gas-phase ion-pair formation e⁻ + Hf(tBu)Cl3 → HfCl3⁻ + tBu⁺ + e⁻ by PBE0-D3(BJ)//ωB97X-D3(BJ) (remark: not checked against measurements) -> thermochemical onset at 0 K 8.40 eV
gas-phase ion-pair formation e⁻ + Zr(iPr)Cl3 → ZrCl3⁻ + iPr⁺ + e⁻ by PBE0-D3(BJ)//ωB97X-D3(BJ) (remark: not checked against measurements; a ground state's spin is unsure) -> thermochemical onset at 0 K 8.68 eV